Computed values

formula	space group	case	method	result
rhombohedral SnGe3Si10	R3m	neutral antisite Sn on the Si sublattice (SnSi) (site 9 of 10), 42 atoms per supercell	DFT-PBEsol	DOS within ~0.4 eV of EF 0.106 states/eV per atom
monoclinic NiPt2Ti3	P21/m	-	DFT-PBEsol	computed energy band gap 0.0 eV